ωB97M-V//ωB97X-D3(BJ) run on gas-phase dissociative ionization e⁻ + ZnCl2(NHMe2) → ZnCl2 + HNMe2⁺ + 2 e⁻ (remark: not checked against measurements) finished: 0 K thermochemical threshold energy = 9.24 eV
CCSD(T)//ωB97X-D3(BJ) run on gas-phase dissociative ionization e⁻ + phenol → Ph + OH⁺ + 2 e⁻ finished: 0 K thermochemical threshold energy = 17.65 eV
B2GP-PLYP-D3(BJ)//ωB97X-D3(BJ) run on dissociative attachment of a free electron to AlH3(PH3) (gas phase, products AlH2(PH3)⁻ and H) (remark: not checked against measurements) finished: 0 K thermochemical threshold energy = 2.83 eV
r2SCAN-D4//ωB97X-D3(BJ) run on gas-phase dissociative ionization e⁻ + Ru(CO)(CNMe) → Ru(CNMe)⁺ + CO + 2 e⁻, CNMe: methyl isocyanide (remark: not checked against measurements; a ground state's spin is unsure) finished: 0 K thermochemical threshold energy = 8.82 eV
ωB97M-V//ωB97X-D3(BJ) run on the gas-phase dissociative ionization e⁻ + CF3COOH → CF3CO2⁺ (as loosely held pieces) + H + 2 e⁻, parent molecule: trifluoroacetic acid finished: 0 K thermochemical threshold energy = 12.27 eV
CCSD(T)//ωB97X-D3(BJ) run on dissociative ionization of gaseous ScH2(NH2) to ScH2⁺ + NH2 + 2e⁻ by electron impact (remark: not checked against measurements; a ground state's spin is unsure) finished: 0 K thermochemical threshold energy = 11.27 eV
CCSD(T)//ωB97X-D3(BJ) run on gas-phase dissociative ionization e⁻ + GaMe(OH2) → Ga(OH2)⁺ + CH3 + 2 e⁻ (remark: not checked against measurements) finished: 0 K thermochemical threshold energy = 7.81 eV
r2SCAN-D4//ωB97X-D3(BJ) run on gas-phase dissociative attachment (e + Zr(GeH3)Cl3 → GeH3⁻ + ZrCl3) (remark: not checked against measurements) finished: 0 K thermochemical threshold energy = 0.70 eV
r2SCAN-D4//ωB97X-D3(BJ) run on the gas-phase ion-pair formation e⁻ + i-C3F7 → CF3CF⁻ + CF3⁺ + e⁻, parent molecule: heptafluoroisopropyl radical (remark: not checked against measurements) finished: 0 K thermochemical threshold energy = 10.94 eV
CCSD(T)//ωB97X-D3(BJ) run on process SiHFI(g) + e⁻ → SiHI(g) + F⁺(g) + 2e⁻ (remark: not checked against measurements) finished: 0 K thermochemical threshold energy = 22.34 eV
CCSD(T)//ωB97X-D3(BJ) run on electron-attachment-induced cleavage of vapor-phase IrHF3 into neutral IrHF2 and the atomic fluorine anion (remark: not checked against measurements) finished: 0 K thermochemical threshold energy = -0.61 eV
r2SCAN-D4//ωB97X-D3(BJ) run on the gas-phase dissociative ionization e⁻ + AuI2 → AuI + I⁺ + 2 e⁻ (remark: not checked against measurements) finished: 0 K thermochemical threshold energy = 12.71 eV
PBE0-D3(BJ)//ωB97X-D3(BJ) run on reaction IrCl4(g) + e⁻ → IrCl3⁺(g) + Cl(g) + 2e⁻ (remark: not checked against measurements; a ground state's spin is unsure) finished: 0 K thermochemical threshold energy = 11.73 eV
r2SCAN-D4//ωB97X-D3(BJ) run on gas-phase dissociative ionization e⁻ + SbH2(NMe2) → SbH(NMe2) + H⁺ + 2 e⁻ (remark: not checked against measurements) finished: 0 K thermochemical threshold energy = 16.14 eV
r2SCAN-D4//ωB97X-D3(BJ) run on the gas-phase ion-pair formation e⁻ + HfCl3 → HfCl2⁺ + Cl⁻ + e⁻ (remark: not checked against measurements) finished: 0 K thermochemical threshold energy = 9.19 eV
r2SCAN-D4//ωB97X-D3(BJ) run on dissociative ionization of gaseous Sb(SiH3)3 to Sb(SiH3)2⁺ + SiH3 + 2e⁻ by electron impact (remark: not checked against measurements) finished: 0 K thermochemical threshold energy = 10.50 eV